Simulation summary

## RbKZnI4 (P21/m)
r²SCAN+rVV10 results
net moment: 0.00 μB per atom

## ordered SnSe₀.₅S₀.₅ (Pmc2₁, orthorhombic)
optB86b-vdW results
net moment: 0.00 μB per atom

## LaFeGeH (P4/nmm, tetragonal)
DFT-r2SCAN results
net moment: 0.00 μB per atom

## CaPdIn (P6̄2m, hexagonal)
DFT-r2SCAN results
net moment: 0.00 μB per atom